| Compound | Space group | Case | Method | Result |
|---|---|---|---|---|
| calcium nickel nitride | P42/mmc | B-on-N substitution, 1 in 8 | LDA | electronic density of states near the Fermi level (within about 0.4 eV) 0.436 states/eV per atom |
| BaSr2Au3Zn6Ga3 | Fmm2 | - | r2SCAN | ΔE_f -0.48 eV atom⁻¹ |